Computed values

| Formula | Method | Remark | log10 of the backward rate constant in site⁻¹ s⁻¹ at 300 °C and unit coverages | log10 of the reactive uptake coefficient per gas-surface collision at T = 300 °C |
|---|---|---|---|---|
| the reaction Al(CH3)2Cl* → Al(CH3)2* + Cl* on Mo(321) | harmonic transition-state theory on rev-vdW-DF2 | this method missed its lab check on barriers; it probably has a faster way to split; no saddle, as the path falls straight to the products | 6.0 | 0.0 |